First-principles data

Ti₃RuZn₂ in P4/mmm, tetragonal was studied in BLYP, where its density of states within about 0.2 eV of the Fermi energy equals 0.495 states/eV per atom.
Fe₅Mn₃ in I4/mmm, tetragonal was studied in MS-B86bl, where its density of states within about 0.2 eV of the Fermi energy equals 0.725 states/eV per atom, its spin polarization ratio near the Fermi energy equals 74.54 % and its maximum local spin moment equals 2.412 Bohr magnetons.
Within rev-vdW-DF2, Hg₄SnS₃Te₂ in R3m, rhombohedral is found to have a density of states within about 0.2 eV of the Fermi energy of 0.346 states/eV per atom.
Br in I4/mmm, tetragonal was studied in HSE06+D3(BJ) (remark: doubtful: the k-mesh, or the interpolation on it, may be too coarse), where its density of states within about 0.2 eV of the Fermi energy equals 0.257 states/eV per atom and its mean carrier speed at the Fermi energy equals 20.62 10⁵ m/s.